Computed values

Crystal & Symmetry & Case & Theory & Remark & Result \\
\hline
SnNb$_{3}$S$_{6}$ & P6$_{3}$/mcm & r2SCAN-relaxed structure & DFT-r2SCAN & - & product ρλ of resistivity and mean free path (constant mean free path, along a) 25.7 ×10⁻¹⁶ Ω m²; product ρλ of resistivity and mean free path (constant mean free path, along c) 571 ×10⁻¹⁶ Ω m²; product ρλ of resistivity and mean free path (constant mean free path, from the conductivity's mean over directions) 37.7 ×10⁻¹⁶ Ω m² \\
wurtzite CdS & P6$_{3}$mc & interstitial Si atom & r²SCAN+rVV10 & - & distance from the Si atom to its nearest neighbour, S (charge +2) 2.37 Å; distance from the Si atom to its nearest neighbour, S (charge +1) 2.22 Å; distance from the Si atom to its nearest neighbour, S (charge 0) 2.24 Å \\
parallel bilayer of GaSe-type AlS on H-MoTe2 sliding from AbA BccB to AbA CaaC stacking & - & atomic planes listed from the bottom, A/B/C for anions, layers strained to share one in-plane unit cell & optB86b-vdW & not checked against measurements; sensitive to the choice of valence shells & interlayer binding energy (in AbA BccB stacking) 21.53 meV/Å²; sliding barrier (out of AbA BccB stacking) 18.45 meV per unit cell; sliding barrier per area (out of AbA BccB stacking) 1.700 meV/Å²; sliding barrier (out of AbA CaaC stacking) 9.36 meV per unit cell; peak interlayer shear stress (out of AbA BccB stacking) 384 MPa \\
C2H4 adsorbed on Ir(111) & - & - & detailed balance with unit sticking on rev-vdW-DF2 & this method missed its lab check on binding energies & log10 of the desorption rate constant in s⁻¹ (200 °C) 2.7; log10 of the desorption rate constant in s⁻¹ (300 °C) 5.1; log10 of the desorption rate constant in s⁻¹ (400 °C) 6.8 \\
gas-phase reaction Ir(MeCp)(cod) → Ir(cyclo[CH2CH2CHCHCH2CHCHCH])(MeCp) + H & - & cod: 1,5-cyclooctadiene & optB88-vdW//PBE0-D3(BJ) & not checked against measurements & reaction enthalpy at 298 K 367.6 kJ/mol \\
a-Al$_{2}$O$_{3}$/a-InGaZnO$_{4}$ stack & - & O atom (bonded to 2 Ga at 1.83 to 1.91 Å and 1 Zn at 2.08 Å; 1.0 Å into the amorphous InGaZnO4 from the interface) in a stack & PBEsol ΔSCF on HSE06 geometries & atoms' shifts narrowly missed their lab check; one small model of the interface & core-level O 1s binding-energy shift (relative to the mean line inside the amorphous InGaZnO4) 0.39 eV; initial-state part of the O 1s shift (relative to the mean line inside the amorphous InGaZnO4) 0.04 eV; final-state (screening) part of the O 1s shift (relative to the mean line inside the amorphous InGaZnO4) 0.35 eV \\
LiC$_{6}$ & P6/mmm & - & RPBE + Boltzmann transport & the same calculation in r2SCAN missed its lab check & phonon-limited resistivity at 373 K (along a) 4.83 μΩ cm; phonon-limited resistivity at 373 K (along c) 47.9 μΩ cm; phonon-limited resistivity at 373 K (averaged over directions) 6.90 μΩ cm \\
Si(001)/Si$_{2}$N$_{2}$O interface structure & - & interface (1) & DFT-HSE06 & one small model of the interface; this method missed its lab check & valence band offset (VBM of Si less that of amorphous Si2N2O) 1.50 eV; conduction band offset (CBM of amorphous Si2N2O less that of Si) 2.38 eV \\
elementary step SiCl$_{2}$CH$_{3}$* → CH$_{3}$* + SiCl$_{2}$* over the Si termination of hexagonal MoSi$_{2}$(10$\bar{1}$1) & - & - & r²SCAN+rVV10//rev-vdW-DF2 & the same calculation in rev-vdW-DF2 missed its lab check & activation barrier from the adsorbed reactant 0.65 eV \\
the reaction CH3CCH* → CH3CC* + H* on Ru(10-11) & - & - & r²SCAN+rVV10//rev-vdW-DF2 & the same calculation in rev-vdW-DF2 missed its lab check & activation barrier from the adsorbed reactant 0.48 eV; energy of the transition state relative to the gas-phase reactant -3.15 eV \\
initially bare Cu(111), after adsorbing 27.3 O per nm² & - & removal of one surface atom as Cu(g), 0.66 nm² cell & RPBE//r²SCAN+rVV10 & not checked against measurements; a rebuilt layer, which a real surface needn't reach; an upper bound; its electronic state is in doubt & removal energy (at the easiest site found, with any ligands taken from the surface) 3.38 eV \\
gaseous Ti(OMe)3(SMe) & - & - & PBE0-D3(BJ) & - & shortest Ti-O distance (centre to ligand) 1.770 Å; longest Ti-O distance (centre to ligand) 1.781 Å; Ti-S distance (centre to ligand) 2.310 Å; intrinsic atomic orbital charge on the central Ti 1.38 e; Bader charge on the central Ti 2.21 e \\
bare Pt(111) & - & reaction Ru(tmm)(CO)3 → Ru(tmm)(CO)2* + CO* (Ru(tmm)(CO)3 = tricarbonyl(trimethylenemethane)ruthenium) at a full inhibitor layer of trimethoxy(propyl)silane (bound by Si(nPr)(OMe)3 → SiC6H15O3* + ½ H2; 1.8 per nm²), less one molecule per cell,, 1.67 nm² cell, gas at 10 Pa & transition-state theory on r²SCAN+rVV10 & not checked against measurements; with estimated vibrations & Arrhenius activation energy of the reaction from the adsorbed state (250 °C) 0.34 eV; log10 of the prefactor of the reaction from the adsorbed state in s⁻¹ (250 °C) 13.1; log10 of the rate constant of the reaction from the adsorbed state in s⁻¹ (250 °C) 9.8; log10 of the reverse rate constant in s⁻¹ (250 °C) 9.4; log10 of the forward rate per site in s⁻¹, ignoring the reverse reaction (250 °C) 4.2 \\
RuAl & Pm$\bar{3}$m & O bound to the Al vacancy, 2 Al and 2 Ru neighbouring O, after migration of one Ru from its own sublattice to that of Al & DFT-r2SCAN & - & shortest O-Al distance 1.82 Å; shortest O-Ru distance 2.29 Å; distance of O from the nearest ideal Ru site (a vacated one) 1.24 Å \\
amorphous Si3N4 with 4.3 NH2 and 4.3 NH per nm² & - & reaction [C2H2N3]* + MoO2Cl2 → Cl* + [C2H2N3]MoO2Cl at a full inhibitor layer of 1,2,4-triazole (bound by triazole + NH2* → C2H2N3* + NH3; 3.4 per nm²), less one molecule per cell,, 1.16 nm² cell, gas at 10 Pa & transition-state theory on rev-vdW-DF2//r²SCAN+rVV10 & not checked against measurements; its edge-sharing tetrahedra may be unusually reactive; one patch of a glass that a learned potential made; the slab has a lower form; with estimated vibrations & log10 of the rate constant of the reaction from the adsorbed state in s⁻¹ (400 °C) -7.1 \\
layer of adsorbed C5H5 on the Al/Rh-terminated RhAl(110) slab & - & slab area 1.01 × 10⁻¹⁴ cm² per cell & rev-vdW-DF2 & - & work function (4.0 per nm²) 4.19 eV; mean Bader charge per adsorbate (4.0 per nm²) -0.47 e \\
CH$_{3}$* adlayer on Si-terminated ZrSi$_{2}$(021) (cell axes c < a < b) & - & slab area 0.92 × 10⁻¹⁴ cm² per cell & rev-vdW-DF2 & - & work function (5.5 per nm²) 3.71 eV; mean Bader charge per adsorbate (5.5 per nm²) -0.67 e; work function (6.6 per nm²) 3.65 eV; mean Bader charge per adsorbate (6.6 per nm²) -0.67 e; work function (7.6 per nm²) 3.65 eV; mean Bader charge per adsorbate (7.6 per nm²) -0.67 e \\
w-AlN & - & C replacing N, direction-averaged, defect charge -1, carrier-phonon scattering not included & HSE06 (partly with r²SCAN force constants) + T-matrix and Boltzmann transport & the same calculation in r2SCAN missed its lab check on dopants that give free carriers; the defect's scattering is probably a little low; the change in the bonds probably reaches beyond the atoms calculated & lattice thermal conductivity at 300 K (1e17 defects/cm³) 340 W/(m K); lattice thermal conductivity at 300 K (1e18 defects/cm³) 340 W/(m K); lattice thermal conductivity at 300 K (1e19 defects/cm³) 335 W/(m K); lattice thermal conductivity at 300 K (1e20 defects/cm³) 299 W/(m K); lattice thermal conductivity at 300 K (1e21 defects/cm³) 183 W/(m K) \\
proton dissociation step [Ru(OH)(H$_{2}$O)$_{5}$]^2+ <=> [Ru(OH)$_{2}$(H$_{2}$O)$_{4}$]^+ + H^+ in water & - & - & ωB97M-V/SMD//B3LYP-D4 with no outer waters and a literature proton hydration energy & this method missed its lab check; the method's mean absolute error on like measurements is 4.1 log units & pKa at 25 °C -1.4; standard Gibbs energy of reaction at 25 °C -7.9 kJ/mol \\
an isolated pair of neutral Ba and Ir atoms & - & lowest electronic state found, head-on collision, by centre-of-mass energy & scalar-relativistic r²SCAN & not checked against measurements & distance of closest approach (at 300 eV) 1.020 Å; distance of closest approach (at 1000 eV) 0.770 Å; distance of closest approach (at 3000 eV) 0.568 Å \\
(CH3)3CNH adsorbed on Mo(321) & - & - & RPBE//rev-vdW-DF2 & the same calculation in rev-vdW-DF2 missed its lab check & formation energy (against CH4(g), NH3(g) and H2(g)) 2.21 eV \\
α-Al$_{2}$O$_{3}$ (surface orientation (0001), no adsorbates) & - & ordered monolayer of the sulfonic acid C4H10O3S (R-SO3H → RSO3* + H*, R = butyl, H* on a surface anion) & r²SCAN+rVV10 on rev-vdW-DF2 geometries & not checked against measurements; a small difference, which magnifies errors & reaction energy per added molecule (on going from 2.56 to 3.41 per nm², negative if favourable) -3.1 eV; reaction energy per added molecule (on going from 3.41 to 5.11 per nm², negative if favourable) -2.0 eV \\
[YF(OH)(H$_{2}$O)$_{6}$]⁺(aq) & - & trigonal dodecahedral, S = 0 & B3LYP-D4/C-PCM with no outer waters & - & O-H bond length of the most positive H 0.970 Å; zero-point energy 409.8 kJ/mol; coordination number of Y 8 \\
Cl-covered Si(110) & - & reaction SiH4(g) + Cl* → SiH3* + HCl(g) (exchange with a surface group; the two bonds swap partners) at a surface Si atom, 1.25 nm² cell & ωB97M-V//r²SCAN+rVV10 & not checked against measurements; includes the strain of a crowded layer & activation barrier (from the adsorbed state) 3.77 eV; transition-state energy (relative to the separated reactants) 3.58 eV; reverse barrier (from the adsorbed products) 3.16 eV; overall barrier (largest rise from any state to a later one, desorption included) 3.77 eV \\
NiAs-type PtBi & P63/mmc & - & PBEsol + Boltzmann transport & the same calculation in r2SCAN missed its lab check & phonon-limited resistivity at 295 K (along a) 9.59 μΩ cm; phonon-limited resistivity at 295 K (along c) 14.4 μΩ cm; phonon-limited resistivity at 295 K (averaged over directions) 10.8 μΩ cm \\
bare cobalt(0001) & - & reaction [C5H7O2]* + MoCl5 → Cl* + [C5H7O2]MoCl4* at a full inhibitor layer of acetylacetone (enol) (bound by Hacac → C5H7O2* + ½ H2; 2.7 per nm²), surface cell area 1.47 nm², p = 10 Pa & transition-state theory on optB88-vdW//r²SCAN+rVV10 & not checked against measurements; each molecule is taken to wait as the bound ion; from a constrained structure, not a true saddle; the adsorbed precursor is ionized, so this holds only at about one per cell; the product can fall back, so it assumes a further step that takes 1 s; the rate leaves out the wait in a deeper state, so may be far too fast; the top may be a constrained point on the way into the layer; with estimated vibrations & log10 of the net rate per site in s⁻¹, ignoring competing reactions (250 °C) -8.0; log10 of the net rate per site in s⁻¹, ignoring competing reactions (400 °C) -4.6; log10 of the net rate per site in s⁻¹, ignoring competing reactions (550 °C) -5.6 \\
alpha-quartz SiO2 & P3221 & Cr on Si's site, charge -2, spin 2, about C2 symmetry, nucleus: O with 1 Si at 1.55 Å and 1 Cr at 1.97 Å, 1.97 Å from the atom with the most spin, mean of 2 alike & DFT-HSE06 & - & isotropic ¹⁷O hyperfine coupling a -0.90 MHz; axial ¹⁷O hyperfine coupling b (A∥ = a + 2b) -0.87 MHz; quadrupole coupling eQVzz/h of ¹⁷O -2.41 MHz; field-gradient asymmetry η 0.57; net spin on the atom (in its Voronoi cell) 0.063 electrons; net p spin on the atom (in its PAW sphere) 0.016 electrons \\
threefold-coordinated Ga atom with one dangling bond and three N neighbours, near the interface between SiO$_{2}$ and the polar faces of Al$_{0.25}$Ga$_{0.75}$N & - & 0.6 Å into the Al0.25Ga0.75N from interface 1, the metal face, (0001), of Al0.25Ga0.75N against SiO2, total charge 0, reaction: Ga• + H2O → Ga-OH + H & RPBE & one path at one site in one model; the released atom ends up bonded, not free; may include a change elsewhere in the stack; not checked against measurements & energy of the transition state relative to the neutral dangling bond alone and H2O in the gas 0.96 eV \\
SiH$_{2}$_ads → SiH_ads + H_ads on silicon-terminated TiSi$_{2}$(111) with the C54 structure & - & - & harmonic transition-state theory on rev-vdW-DF2 & this method missed its lab check on barriers; the surface itself rearranges & log10 of the forward rate constant in s⁻¹ (200 °C) 9.2; log10 of the forward rate constant in s⁻¹ (300 °C) 9.7; log10 of the forward rate constant in s⁻¹ (400 °C) 10.2; log10 of the backward rate constant in s⁻¹ (300 °C, per site at unit coverages) 9.2 \\
amorphous Ga$_{2}$O$_{3}$ (a-Ga$_{2}$O$_{3}$) & - & Ga atom (with a share of the trapped electrons; neighbours O at 1.87, 1.87 and 1.97 Å; nearest metal Ga at 2.45 Å; 1.27 Å from the defect) at an O vacancy (charge 0; the missing O was bonded to 3 Ga; nearest metals Ga at 1.3 Å, Ga at 1.7 Å, Ga at 3.0 Å, Ga at 3.2 Å and Ga at 3.3 Å) & r²SCAN ΔSCF & not checked against measurements; a learned potential made the glass; includes a lasting rearrangement of the glass & core-level Ga 2p binding-energy shift (relative to its element's mean in the defect-free film) 0.01 eV \\
ZrO2/SiO2 on Si(001) & - & Zr atom (bonded to 6 O at 1.98 to 2.38 Å; 3.7 Å into the amorphous ZrO2 from the SiO2/ZrO2 interface nearest the channel's lower face) in a stack & HSE06 ΔSCF & atoms' shifts narrowly missed their lab check; one small model of the interface; a final state kept from drawing electrons into an empty level & core-level Zr 3d binding-energy shift (relative to the mean line inside the amorphous ZrO2) -0.22 eV \\
baddeleyite-type HfO$_{2}$ & - & complex of Mg replacing Hf and an interstitial H atom, charge -1, C1 symmetry, atom: the defect's H, with 1 O, 1 Mg and 1 Hf as neighbours & DFT-r2SCAN & - & on-site force constant (stiffest axis, with all other atoms held) 35.0 eV/Å²; on-site force constant (middle axis, with all other atoms held) 4.97 eV/Å²; on-site force constant (softest axis, with all other atoms held) 2.10 eV/Å²; harmonic zero-point energy with H less that with D 88 meV \\